hexagonal La2O3, oxygen vacancy defect, charge -1, spin 1/2, on the O site with 6 La at a mean 2.73 Å, about C3v symmetry, nucleus: La with 6 O at 2.37 to 2.85 Å, 3.72 Å from the atom with the most spin, mean of 3 alike
functional: PBEsol on HSE06 geometries
remark: hardly checked against measurements for such a metal; this charge is never the stable one; the defect's images may have set the spin's place; the orbital term is left out, and may be large; the isotropic part lacks core polarization
isotropic HFCC for lanthanum-139: 15.4 MHz
b(¹³⁹La) (A∥ = a_iso + 2b): 5.58 MHz